DFT results

At the PBE0@PBE level, a sheet of BiSbSe3 shows a theoretical smallest direct gap of 2.053 eV.
According to PET-OMat-S (machine-learned potential), intermetallic Ir2Pd in I4/mmm, tetragonal (-1.6% biaxial strain in the (001) plane) has a lowest optical phonon at the zone centre (negative if imaginary) of 115.4 cm⁻¹.